DFT results

According to HSE06+D3, magnesium germanium diarsenide (MgGeAs₂) (space group I4̄2d, no. 122) has a mean atomic volume of 23.7 A^3/atom.